Calculated properties

1. N on O's site near the interface of amorphous Al2O3 on amorphous InGa3Zn2O8, 6.3 Å into the amorphous InGa3Zn2O8 from interface 1: HSE06 (remark: one site in one model; the glass itself may hold the carrier; includes a wider rearrangement of the stack; an unsure charge correction; this method missed its lab check) thermodynamic transition level ε(+4/-1) relative to the valence band maximum of amorphous InGa3Zn2O8 2.79 eV
2. substitutional N on an O site near the amorphous HfO2/amorphous InGa3Zn2O8 interface, z = 1.5 Å into a-InGa3Zn2O8 (z = 0 at interface 1), bonding neighbors: 2 Ga, 1 Hf: HSE06 (remark: one site in one model; the glass itself may hold the carrier; includes a wider rearrangement of the stack; not converged with the cell's size; this method missed its lab check) thermodynamic transition level ε(+1/-1) relative to the valence band maximum of amorphous InGa3Zn2O8 2.72 eV, Ec − E(+1/-1), amorphous InGa3Zn2O8 0.14 eV, thermodynamic transition level ε(+1/-1) relative to the valence band maximum of amorphous HfO2 2.21 eV, Ec − E(+1/-1), amorphous HfO2 3.35 eV